Simulation summary

Q: What does r2SCAN+rVV10 give for RuO4 adsorbed on a full inhibitor layer of 2,2,6,6-tetramethyl-3,5-heptanedione (enol) (bound by Hthd → C11H19O2* + ½ H2; 1.7 per nm²) on bare TiN(100) (1.78 nm² cell) (remark: its electronic state is in doubt)?
A: The shortest distance from the molecule's O to the surface's Ti is 1.77 angstrom, the Ru height of the precursor above the pristine layer's top heavy atom is -2.6 angstrom and the Bader net charge of the adsorbate is -2.09 e.